DFT results

Within PBEsol, Ag2CuSbSe4 (100) (I-42m) (11.5 Å thick) is found to have a density of states within about 0.2 eV of the Fermi level of 0.499 states/eV per atom.
CaTiIr2Ge (100) (I-4m2) (6.0 Å thick) was studied in r²SCAN, where its density of states within about 0.2 eV of the Fermi level equals 0.515 states/eV per atom.
Within rev-vdW-DF2, Ti3Ir (110) (Fm-3m) (6.6 Å thick) is found to have a density of states within about 0.2 eV of the Fermi level of 1.513 states/eV per atom.
Within MVS, a slab cut parallel to the (010) plane of Nb3Mo2Ru (~14 Å slab cut parallel to {110} of the cubic parent structure, with Pt occupying the outermost Ru sites) (remark: doubtful) is found to have a density of states within about 0.2 eV of the Fermi level of 0.702 states/eV per atom.
Within r²SCAN+rVV10, HfNiSi2 (100) (P4/nmm) (11.0 Å thick) is found to have a density of states within about 0.2 eV of the Fermi level of 0.507 states/eV per atom.
A slab cut parallel to the (100) plane of Sc2Pt5Zn (thickness: approx. 8 Å, indexing: ordered cell, substitution: Rh for outermost Pt) was studied in r²SCAN, where its density of states within about 0.2 eV of the Fermi level equals 0.469 states/eV per atom.
Within LDA, L12-ordered AgCu3 (111) (4.3 Å thick) is found to have a density of states within about 0.2 eV of the Fermi level of 0.299 states/eV per atom.
Within HSEsol+SOC, MoRuGe (11-20) (P-6m2) (10.5 Å thick) is found to have a density of states within about 0.2 eV of the Fermi level of 0.537 states/eV per atom.
Within PBEsol, Hf6PtSe2 (10-10) (P-62m) (19.2 Å thick) is found to have a density of states within about 0.2 eV of the Fermi level of 0.733 states/eV per atom.
Within rev-vdW-DF2, a slab cut parallel to the (100) plane of Ta3V2C5 (t_film ≈ 9 Å, surface ∥ parent {211}_cubic) is found to have a density of states within about 0.2 eV of the Fermi level of 0.383 states/eV per atom.
Zr3SnN (100) (Cmcm) (5.1 Å thick) was studied in vdW-DF2, where its density of states within about 0.2 eV of the Fermi level equals 0.892 states/eV per atom.
The (100) surface of Zr5Ru (C2/m) (20.5 Å film) was studied in LDA, where its density of states within about 0.2 eV of the Fermi level equals 1.250 states/eV per atom.
Within HSE06, Sc3Rh2 (P-3m1) is found to have a density of states within about 0.2 eV of the Fermi level of 0.529 states/eV per atom.
The (101) surface of BaPt2Al2 (I4/mmm) (8.0 Å film) was studied in WC (remark: doubtful), where its density of states within about 0.2 eV of the Fermi level equals 0.662 states/eV per atom.
Ru3Co2Ni2 (0001) (R-3m) (14.3 Å thick) was studied in PBEsol, where its density of states within about 0.2 eV of the Fermi level equals 1.494 states/eV per atom, its spin polarisation near the Fermi level equals -8.92 % and its largest spin moment on one atom equals 0.941 μB.
Within HSE06, Ca2Pd3 (110) (Cmce) (7.0 Å thick) is found to have a density of states within about 0.2 eV of the Fermi level of 0.273 states/eV per atom.
The (101) surface of Ti4CuBi2 (I4/mcm) (6.5 Å film) was studied in LDA, where its density of states within about 0.2 eV of the Fermi level equals 1.552 states/eV per atom.
The (001) surface of SrNbO3 (Pnma) (11.3 Å film) was studied in TM, where its density of states within about 0.2 eV of the Fermi level equals 0.422 states/eV per atom.
Within PBEsol, a (100) film of NiAl2 (about 13 Å thick ({111} on the underlying cubic axes), with In for the outermost Al) (remark: doubtful: the cells may differ in a second way, such as a distortion that only some of them made, so their differences needn't come from the stated change) is found to have a density of states within about 0.2 eV of the Fermi level of 0.459 states/eV per atom.
Within HSE06, SrHgPb (P6_3mc) (remark: doubtful) is found to have a density of states within about 0.2 eV of the Fermi level of 0.174 states/eV per atom.
The (100) surface of Ca4Pd2N (I4/mmm) (9.3 Å film) was studied in PBEsol (remark: doubtful: the k-mesh, or the interpolation on it, may be too coarse), where its density of states within about 0.2 eV of the Fermi level equals 0.374 states/eV per atom.
CuGaGe (110) (F-43m) (6.1 Å thick) was studied in HISS+SOC, where its density of states within about 0.2 eV of the Fermi level equals 0.438 states/eV per atom.
Within r²SCAN, CaCo2P2 (100) (P4/nmm) (15.4 Å thick) is found to have a density of states within about 0.2 eV of the Fermi level of 0.580 states/eV per atom.
The (001) surface of TaMoB (Cmcm) (6.3 Å film) was studied in HSE06, where its density of states within about 0.2 eV of the Fermi level equals 0.369 states/eV per atom.